Calculated properties

Calculations on β-Si3N4(0001) with 6.0 OH and 6.0 NH per nm², after replacing 6.0 OH per nm² by Br (1.50 nm² cell) with r²SCAN+rVV10 (remark: the starting surface has a lower form) yield a highest occupied state of the slab's upper half relative to the vacuum level of -6.43 eV and a conduction band edge of the slab's upper half on the absolute (vacuum) scale of -1.38 eV.
With r²SCAN+rVV10, we obtain for Br-covered Si(111) at 11.7 Br atoms/nm², starting from the clean (2×2) reconstruction with adatoms and rest atoms (1.53 nm² cell) (remark: a rebuilt layer, which a real surface needn't reach; this coverage is unstable against its neighbours, or a lower structure was missed; this method missed its lab check on level shifts) a highest occupied state of the slab's upper half relative to the vacuum level of -5.83 eV and a conduction band edge of the slab's upper half on the absolute (vacuum) scale of -4.68 eV.
With r²SCAN+rVV10, we obtain for restructured clean m-ZrO2(001) after adsorption of 2.8 HCl molecules per nm² (1.07 nm² cell) (remark: a rebuilt layer, which a real surface needn't reach) a highest occupied state of the slab's upper half relative to the vacuum level of -7.94 eV and a conduction band edge of the slab's upper half on the absolute (vacuum) scale of -3.47 eV.
With r²SCAN+rVV10, we obtain for F-substituted α-Al2O3(1-102) (initially bare, 8.2 O replaced per nm², 2 F per replaced O) (1.22 nm² cell) (remark: a rebuilt layer, which a real surface needn't reach) a highest occupied state of the slab's upper half relative to the vacuum level of -9.14 eV and a conduction band edge of the slab's upper half on the absolute (vacuum) scale of -2.69 eV.